Calculated properties

| Formula | Symmetry | Case | Method | Result |
|---|---|---|---|---|
| As2BaIrNi | I-4m2 | neutral Ba vacancy, 25 atoms per supercell | r²SCAN | DOS near EF (about ±0.4 eV) 0.738 states/eV per atom |
| Br6PbRb4 | R-3c | neutral Rb vacancy (6-fold site), 44 atoms per supercell | r²SCAN | net spin magnetization integrated over the cell 1 μ_B; largest atomic spin magnetic moment 0.072 μ_B |
| ZrSi2 | C2/c | W substituting for Zr, 1 in 10 | r²SCAN | DOS near EF (about ±0.4 eV) 0.316 states/eV per atom |
| Ag2SnTe3 | Cmc2_1 | (100) surface plane, 6.7 Å thick layer | HISS | calculated lowest direct band-gap energy E_dir 2.028 eV |
| Cu3SbSe4 | I-42m | substitutional Te on the Cu site (site 2 of 2), 1-in-12 replacement | WC | DOS near EF (about ±0.4 eV) 0.487 states/eV per atom |
| AsGa2P | - | (010)-oriented film, t_film ≈ 14 Å, surface ∥ parent {11-20}_hex | HISS | E_vac − E_CBM 4.18 eV |
| BBe2F2H4NO3 | R3 | substitutional Sn on the B site, 1-in-4 replacement | r2SCAN+rVV10 | net spin magnetization integrated over the cell 1 μ_B; largest atomic spin magnetic moment 0.147 μ_B |
| CuO6Ta2 | Immm | substitutional Ag on the Cu site (site 2 of 2), 1-in-4 replacement | LC-ωPBE | calculated highest occupied to lowest unoccupied eigenvalue gap 7.157 eV; net spin magnetization integrated over the cell 2 μ_B; largest atomic spin magnetic moment 0.755 μ_B |